Calculated properties

NiPtTe10 [C2/m] by r²SCAN+rVV10 (remark: doubtful: it includes the strain energy of another functional's geometry) → energy of mixing from PtTe5 and NiTe5 in the P2/m structure 2.677 meV/atom